Computed values

Task: estimate the optB88-vdW result for RbBa2TaO5 [Immm].
Answer: cell volume per atom 17.9 Å³ per atom

Task: estimate the SevenNet-0 (machine-learned potential) result for ordered ZnS0.4Se0.6 [R-3m, #166].
Answer: cell volume per atom 18.3 Å³ per atom